Simulation summary

[r2SCAN] a-InGaZnO4, O atom (bonded to 2 In, 1 Ga and 1 Zn; 3.23 Å from the defect) at an O vacancy holding two H (charge 0; as two H on metals; the missing O was bonded to 1 Ga and 2 Zn; nearest metals Zn at 1.5 Å, Zn at 2.7 Å, Zn at 2.8 Å, Zn at 3.5 Å and Ga at 3.5 Å) (remark: not checked against measurements; a learned potential made the glass; the structure isn't a minimum in HSE06; includes a lasting rearrangement of the glass; with the core hole its sign may differ): initial-state oxygen 1s core-electron binding energy minus its mean value in the film without defects = 0.09 eV, ΔEB(O 1s, initial state) with respect to the same site in the defect-free cell = -0.34 eV